[r2SCAN meta-GGA] tetragonal Fe5Ga2Al (I4/mmm), no spin: DOS within ~0.2 eV of E_F = 1.440 states/eV per atom, relative energy vs. the run started from ferromagnetic order = 622.2 meV per Fe atom
[HISS] tetragonal In3PBi2 (P4/mmm): DOS within ~0.2 eV of E_F = 0.397 states/eV per atom
[r2SCAN meta-GGA] orthorhombic ZrTi2Pt (Ama2), on the lattice of Ti2VPt: DOS within ~0.2 eV of E_F = 1.036 states/eV per atom
[HSE06 hybrid DFT] tetragonal CdHgBeTe3 (I4mm), at 1 GPa: DOS within ~0.2 eV of E_F = 0.296 states/eV per atom
[HSE06 hybrid DFT] hexagonal IrNi5 (P-62m): DOS within ~0.2 eV of E_F = 0.336 states/eV per atom, spin polarization around the Fermi energy = -38.41 %, largest on-site spin moment = 0.989 μ_B
[r2SCAN meta-GGA] tetragonal Pt3PdNi4 (P4mm): DOS within ~0.2 eV of E_F = 0.988 states/eV per atom, spin polarization around the Fermi energy = -63.84 %, largest on-site spin moment = 1.018 μ_B, orbital magnetic moment of the most magnetic element = 0.045 μ_B
[DFT (PBEsol)] Pd3Ni2 (C2/c), no spin: DOS within ~0.2 eV of E_F = 2.665 states/eV per atom, ΔE relative to the ferromagnetic (FM) start = 90.02 meV per Ni atom
[DFT (PBEsol)] trigonal SrMgPd2Si2 (P-3m1): DOS within ~0.2 eV of E_F = 0.421 states/eV per atom
[HSE06 hybrid DFT] In2B2NAs3 (Amm2), at 6 GPa (remark: doubtful): DOS within ~0.2 eV of E_F = 0.254 states/eV per atom
[HSE06 hybrid DFT] CsCl-type IrAl: DOS within ~0.2 eV of E_F = 0.155 states/eV per atom
[DFT (PBEsol)] monoclinic Zr2V2Si3 (C2/m): DOS within ~0.2 eV of E_F = 0.594 states/eV per atom
[rMS-RPBEl] Ru2AgCu3 (Amm2): DOS within ~0.2 eV of E_F = 1.123 states/eV per atom
[TM] tetragonal Ti2Co3Al (P4/mmm): DOS within ~0.2 eV of E_F = 0.475 states/eV per atom, spin polarization around the Fermi energy = 77.04 %, largest on-site spin moment = 1.055 μ_B
[DFT (PBEsol)] tetragonal Tl2VI5Br (I4mm), on the lattice of Cs2VI5Br (remark: doubtful: it relaxed to a cell whose proportions differ from the given one's by over 8%): DOS within ~0.2 eV of E_F = 0.748 states/eV per atom, spin polarization around the Fermi energy = 92.71 %, largest on-site spin moment = 1.156 μ_B
[r2SCAN meta-GGA] hexagonal Zr6FeAl2 (P-62m): DOS within ~0.2 eV of E_F = 1.058 states/eV per atom
[r2SCAN+rVV10] tetragonal TaW6Cu (P4/mmm): DOS within ~0.2 eV of E_F = 0.539 states/eV per atom
[v2-sregTM] Hf3MoN3 (R3m), at 1.5 GPa: DOS within ~0.2 eV of E_F = 0.704 states/eV per atom
[DFT-LDA] rhombohedral Au5Sn (R32), +1.5% shear strain between [0001] and [1-100]: DOS within ~0.2 eV of E_F = 0.284 states/eV per atom
[DFT (PBEsol)] orthorhombic Co5Ga3 (Cmmm): DOS within ~0.2 eV of E_F = 1.081 states/eV per atom, spin polarization around the Fermi energy = -40.53 %, largest on-site spin moment = 1.653 μ_B
[DFT-LDA] trigonal Pr2O2S (P-3m1): DOS within ~0.2 eV of E_F = 3.802 states/eV per atom, spin polarization around the Fermi energy = 100 %, largest on-site spin moment = 1.911 μ_B
[AM05] V2PdCu (P4/mmm): DOS within ~0.2 eV of E_F = 0.987 states/eV per atom, average v_F = 3.121 10⁵ m/s
[DFT (PBEsol)] Ga4S4SeTe (C2/m), at 3 GPa: DOS within ~0.2 eV of E_F = 0.411 states/eV per atom
[DFT (PBEsol)] monoclinic CrIr2 (C2/m): DOS within ~0.2 eV of E_F = 0.914 states/eV per atom, Hill shear modulus = 201.1 GPa, aggregate Young's modulus Y (VRH) = 507.7 GPa, ν_H = 0.262, longitudinal sound speed in the polycrystalline material = 5.823 km/s, transverse acoustic velocity v_T in polycrystalline form = 3.306 km/s
[AM05] tetragonal IrMn8 (I4/mmm), on the lattice of IrNi8: DOS within ~0.2 eV of E_F = 1.515 states/eV per atom